Computed values

Formula	Case	Functional	Remark	Adsorption energy (negative if bound) [eV]
EtSH adsorbed on α-cristobalite SiO2(101) with 2.4 OSiMe3 and 2.4 OH per nm²	0.61 intact molecules per nm²	RPBE-D3//r²SCAN+rVV10	not checked against measurements; one of several forms of this termination	-0.46